[r²SCAN+rVV10] Sc-Ru-Co compound Sc₄Ru₃Co [I4/mmm], (100)-oriented surface, 6.7-Å-thick slab: work function Φ = 4.18 eV
[HSE06] hafnium titanium nitride HfTiN [P3m1], (11-20)-oriented surface, 12.4-Å-thick slab: work function Φ = 3.03 eV
[PBEsol] Ru-Rh-Ni-Al compound Ru₂Rh₂NiAl₅, (110) slab, t ≈ 8 Å, outermost Ru atoms replaced with Pt: work function Φ = 4.97 eV
[HSE06] Rh-Pd compound RhPd₅ [P4/mmm], (101)-oriented surface, 10.6-Å-thick slab: work function Φ = 4.84 eV
[PBEsol] Sc-Pd-Cu compound Sc₈PdCu₂ [C2/m], (110)-oriented surface, 4.5-Å-thick slab: work function Φ = 3.09 eV
[PBEsol] Sc-Rh-Al compound Sc₃Rh₂Al [P4/mmm], (110)-oriented surface, 6.8-Å-thick slab: work function Φ = 4.05 eV
[PBEsol] Hf-Zr-Au compound HfZr₃Au₂ [P4mm], (110)-oriented surface, 4.6-Å-thick slab: work function Φ = 4.04 eV
[PBEsol] Heusler NbNi₂Ga, (110)-oriented surface, 8.4-Å-thick slab: work function Φ = 4.38 eV
[PBEsol+D3(BJ)] Ag-Al compound Ag₅Al₄ [I4/mmm], (110)-oriented surface, 12.3-Å-thick slab: work function Φ = 4.52 eV
[MS-B86bl] zirconium rhodium arsenide ZrRhAs [Pnma], (010)-oriented surface, 3.9-Å-thick slab: work function Φ = 4.01 eV
[HSE06] Ti-W-Co compound Ti₄WCo₃ [P4/mmm], (110)-oriented surface, 8.5-Å-thick slab: work function Φ = 4.36 eV
[vdW-DF] Mg-La compound MgLa₂ [Cmcm], (001)-oriented surface, 11.4-Å-thick slab (remark: doubtful: the cells may differ in a second way, such as a distortion that only some of them made, so their differences needn't come from the stated change): work function Φ = 2.38 eV
[HSE06] Fe-Co compound Fe₆Co, (11-20) slab, thickness ≈ 10 Å, indexed as {321} in the underlying cubic cell: work function Φ = 4.02 eV
[PBEsol] Nb-Cu compound NbCu₂ [I4/mmm], (110)-oriented surface, 9.6-Å-thick slab: work function Φ = 4.34 eV
[optPBE-vdW] Co-Pt-Pd compound Co₃PtPd [R3m], (11-20)-oriented surface, 9.2-Å-thick slab: work function Φ = 4.79 eV
[PBEsol] barium scandium oxide Ba₂ScO₄ [I4/mmm], (100)-oriented surface, 8.3-Å-thick slab: work function Φ = 4.40 eV